DFT (r2SCAN) gives a lanthanum-for-hafnium substitution neighboring a missing oxygen atom (LaHf–VO) in ordered Hf$_{0.5}$Zr$_{0.5}$O$_2$ (Pc) (ordered alloy, lowest-energy configuration for each charge state) (remark: not checked against measurements) a transition level ε(0/-) measured from the VBM of 3.78 eV, a shift per unit pressure of the (0/-1) defect level measured from the valence band edge, E$_T$ − E$_V$ of 7 meV/GPa and a pressure coefficient of the energy separation from the (0/-1) level up to the CBM of 6 meV/GPa.